First-principles data

gas-phase reaction Sn(iPr)(NMe2)3 + HF → SnF(NMe2)3 + C3H8; r2SCAN-D4//PBE0-D3(BJ) (remark: not checked against measurements; the barrier from the reactants' complex may be much higher); single-step enthalpy barrier at 298 K from separated reactants 62.9 kJ/mol
oxygen vacancy (V_O) in amorphous gallium zinc oxide with Ga:Zn = 1:5, mean of 7 O sites, each with 1 Ga + 3 Zn nearest neighbours; hybrid DFT (HSE06) (remark: a learned potential made the glass; probably too shallow; leaves out levels buried in the valence band); E_KS − E_CBM for the filled defect level, q = 0 -1.56 eV
reaction AlH2(acac)* → AlH(acac)* + H* on Ir(111), acac: acetylacetonate; r2SCAN+rVV10//rev-vdW-DF2 (remark: the same calculation in rev-vdW-DF2 missed its lab check; a bond is so stretched that an adsorbate may be little more than its pieces); E_TS − E_IS, with the adsorbed reactant as initial state 0.10 eV
O-site Cl dopant in amorphous InGaZnO (In/Ga/Zn = 3/2/1), charge -1, as a chloride ion, with two electrons trapped near it, with Cl bonded to Ga at 2.33 Å, In at 2.52 Å; DFT (r2SCAN) (remark: a learned potential made the glass; in a larger cell the conduction band may take its electrons); highest defect-mode frequency in the harmonic, fixed-host approximation 259 cm⁻¹; atoms-in-molecules (AIM) charge on that chlorine atom -0.63 e
bare (111)-oriented Cu, band of the N-H stretch of NH bonded to C and two Cu (one mode per cell) at the reacting site after the step aniline → NHPh* + H* (aniline dissociates at a bond to H), cell area 0.9 nm²; r2SCAN+rVV10 (remark: not checked against measurements; the product may have lower forms); IR band intensity per simulation cell (electric field along the surface normal) 3.2 km/mol
one Cs atom on free-standing monolayer 1H-MoSe2 with two Se vacancies, one in each face and as close as they can be; r2SCAN+rVV10 (remark: not checked against measurements; assumes that the spin changes freely); barrier to cross the sheet from its landing position 5.40 eV
Cl at the Σ7 (0001) twist grain boundary in hcp Ru, 1.33 nm² per solute atom; DFT (PBEsol) (remark: the same calculation in r2SCAN missed its lab check); lowest segregation energy, referenced to a substitutional site in bulk Ru (negative values favour segregation) -1.25 eV
gaseous NiOF, name: fluorooxonickel; r2SCAN-D4//ωB97X-D3(BJ) (remark: the doublet is spin-contaminated, so the true gap may differ much); doublet-state electronic energy with respect to the quartet state 0.56 eV
rutile-structured TiO2 with Ti-site Hf substitution (1 in 8 f.u.), (001) film biaxially strained by 0%, space group C2/m, indexed on the ideal rutile cell with a ≤ b; DFT (PBEsol) (remark: the same calculation in r2SCAN+rVV10 missed its lab check; r2SCAN+rVV10 missed a lab check of how strain shifts anatase's soft mode; undoped rutile TiO2 comes out much too soft); soft-mode frequency along the a axis 43 cm⁻¹; ω_soft (E ∥ b) 43 cm⁻¹; soft-mode frequency (E ∥ c) 68 cm⁻¹; soft-mode fraction of the ionic dielectric tensor component ε_ion,aa 0.20; ratio of the soft-mode dielectric strength to the ionic permittivity along b 0.20; soft-mode fraction of the ionic dielectric constant along c 0.63
amorphous SiO2 with 4.1 OH per nm², reaction O-H* + Ru(tmm)(CO)3 → O-Ru(CO)3(tmm·H)* (Ru(tmm)(CO)3 = tricarbonyl(trimethylenemethane)ruthenium) at a full inhibitor layer of benzotriazole (bound by benzotriazole + OH* → C6H4N3* + H2O; 2.1 per nm²), 1.45 nm² cell; r2SCAN+rVV10 (remark: not checked against measurements; one patch of a glass that a learned potential made; the slab has a lower form); apparent activation energy relative to the separated reactants 0.70 eV; activation energy from the adsorbed state 1.48 eV; inhibitor-induced shift in transition-state energy (inhibited minus uninhibited surface, each at its best site) 0.53 eV; ΔE_r for forming the adsorbed products from the non-interacting reactants -0.73 eV
decomposition of adsorbed Ti(CH3)2 to adsorbed Ti(CH3) and adsorbed CH3 on N/Ti-terminated TiN(100); optB88-vdW//rev-vdW-DF2 (remark: the same calculation in rev-vdW-DF2 missed its lab check); E_TS − E_IS, with the adsorbed reactant as initial state 1.53 eV
one W atom on free-standing monolayer 1H-WS2 with a vacancy of one W and three of its S neighbours (cut from the upper face), binding site reached from above the sheet; r2SCAN+rVV10; net atomic charge of W from Bader analysis 1.11 e; W magnetic moment (Hirshfeld) 0.20 μB; total magnetisation 2 μB; closest W–S distance 2.36 Å; nearest-neighbor W-W distance 2.75 Å